Computed values

formula  space group  system  theory  result
La1 Lu1 O8 V2  I-4m2, #119  biaxially strained by +0.5% in the (001) plane  PET-MAD-S 1.6 (machine-learned potential)  energy relative to the unstrained cell 0.456 meV/atom; mean in-plane stress, positive in tension 1.038 GPa
Ni3 Si3 Ti2 Zr1  P3m1, #156  biaxially strained by -1.5% in the (0001) plane  PBEsol  energy relative to the unstrained cell 6.919 meV/atom; mean in-plane stress, positive in tension -5.138 GPa
Co2FeSi  Fm-3m  +2.25% biaxial strain in the (001) plane, other dimensions held  PET-OMat-S (machine-learned potential)  energy relative to the unstrained cell 13.27 meV/atom; mean in-plane stress, positive in tension 8.319 GPa
β-Si3N4  P6_3/m, #176  ε_[11-20] = -1.5%, uniaxial  r2SCAN  energy relative to the unstrained cell 2.492 meV/atom; uniaxial stress, positive in tension -5.073 GPa
Ir1 Li1 Se2  R-3m, #166  biaxially strained by +3% in the (11-20) plane  LDA  energy relative to the unstrained cell 9.759 meV/atom; mean in-plane stress, positive in tension 2.850 GPa
FeSi-type PtAl  -  biaxially strained by +1.6% in the (111) plane  CHGNet 0.3.0 (machine-learned potential)  energy relative to the unstrained cell 2.743 meV/atom; mean in-plane stress, positive in tension 1.920 GPa
Br1 F2 Rb1  P6_3/mmc, #194  biaxially strained by -1% in the (0001) plane  SevenNet-0 (machine-learned potential)  energy relative to the unstrained cell 0.329 meV/atom; mean in-plane stress, positive in tension -0.189 GPa
Cu2 Ga1 In1 Te4  I-42m, #121  biaxially strained by +1.5% in the (001) plane, cell otherwise fixed  N12  energy relative to the unstrained cell 3.548 meV/atom; mean in-plane stress, positive in tension 1.481 GPa
wurtzite GaN  P6_3mc, #186  ε_[11-20] = +2.4%, uniaxial  SCAN  energy relative to the unstrained cell 6.395 meV/atom; uniaxial stress, positive in tension 7.010 GPa
B2 Ga1 P3  P3m1, #156  biaxially strained by -0.8% in the (0001) plane  LDA  energy relative to the unstrained cell 1.623 meV/atom
Ba3 O9 Sr1 Ta2  P-3m1, #164  biaxially strained by +2.4% in the (10-10) plane, cell otherwise fixed  TM  energy relative to the unstrained cell 11.54 meV/atom; mean in-plane stress, positive in tension 4.907 GPa
S2 Sc2 Te1  Immm, #71  biaxially strained by +3% in the (100) plane  PET-OMAD-S (machine-learned potential)  energy relative to the unstrained cell 14.60 meV/atom; mean in-plane stress, positive in tension 3.053 GPa
Ag2 Ba1 Si2  I4/mmm, #139  biaxially strained by +2% in the (110) plane, cell otherwise fixed  PET-OMat-S (machine-learned potential)  energy relative to the unstrained cell 7.568 meV/atom; mean in-plane stress, positive in tension 2.587 GPa
zinc-blende CdS  F-43m  -1% uniaxial strain along [110]  PET-OMAD-S (machine-learned potential)  energy relative to the unstrained cell 0.366 meV/atom; uniaxial stress, positive in tension -0.477 GPa
Al1 In3 N1 P3  Cm, #8  under +1.2% shear between [100] and [010]  GFN1-xTB (tight binding)  energy relative to the unstrained cell 0.228 meV/atom; shear stress 0.273 GPa
β-SeO2  -  biaxially strained by +1.6% in the (001) plane  rVV10  energy relative to the unstrained cell 1.570 meV/atom; mean in-plane stress, positive in tension 1.060 GPa